Calculated properties

compound & symmetry & functional & average distance between Hg and its 2 nearest neighbours [Å] & average distance between Zn and its 2 nearest neighbours [Å] \\
\hline
Cd3Zn2HgO6 & C2/m & r2SCAN meta-GGA & 2.361 & 2.156 \\